TaMoTe4 (space group P-6m2), neutral V_Ta, 24 atoms per supercell, pure elements as reference by MACE-MPA-0 (machine-learned potential) (remark: doubtful: it includes the strain energy of another functional's geometry) → ΔEf 1.90 eV
Co3NiSi8 (space group Cmmm), neutral Ni-on-Si antisite (next to 2 Co and 2 Ni), 24-atom cell, from the pure elements by SevenNet-l3i5 (machine-learned potential) → ΔEf 0.58 eV